{"formula": "SiO2(0001) (α-quartz, 9.7 geminal SiOH/nm²)", "case": "etch step (*O)SiF3 + Cl2(g) → *OCl + SiClF3(g) (Cl2 breaking the last Si-O back bond; once the site has reacted with 1 HF), cell area 1.44 nm²", "xc": "r2SCAN+rVV10", "remark": "charges from the smooth valence density", "Bader charge of the reacting O atom at the transition state [e]": -1.20, "Bader charge of the reacting Si atom at the transition state [e]": 3.22}